First-principles data

Crystal; System; Method; Remark; Transition level above valence band of amorphous InGa3Zn2O8 (0/-1) [eV]
N substituting for O near the a-Al2O3/a-InGa3Zn2O8 interface; 6.3 Å into the amorphous InGa3Zn2O8 from interface 1, at a site bonded to 1 Ga + 2 In + 1 Zn; TASK; "one site in one model; a metastable level in HSE06; the same calculation in HSE06 missed its lab check"; 1.31